Calculated properties

crystal	method	relative many-body contribution to the interaction energy [%]	binding energy of the most weakly bound molecule [kJ mol⁻¹]
(HF)2(HBr)(NH2F) system under study	counterpoise-corrected MP2/CBS with CCSD(T) correction for pairs	31.8	35.5